Computed values

Formula, Case, Functional, Remark, Arrhenius desorption activation energy of the intact molecule at 250 °C [eV], log10 of the frequency factor for molecular desorption in s⁻¹ at 250 °C, Common logarithm of k_des in s⁻¹ for the molecularly adsorbed species leaving intact at 150 °C, Common logarithm of k_des in s⁻¹ for the molecularly adsorbed species leaving intact at 250 °C, Common logarithm of k_des in s⁻¹ for the molecularly adsorbed species leaving intact at 350 °C, Common logarithm of k_des in s⁻¹ for the molecularly adsorbed species leaving intact at 450 °C
dried amorphous SiO₂ surface exposing strained Si sites (free OH density 1.4 nm⁻²), "tetrakis(ethylmethylamido)hafnium adsorbed, slab cell with a surface area of 1.45 nm²", transition-state theory on r2SCAN+rVV10, not checked against measurements; one patch of a glass that a learned potential made; the slab has a lower form, 3.50, 24.0, -17.7, -9.7, -4.3, -0.4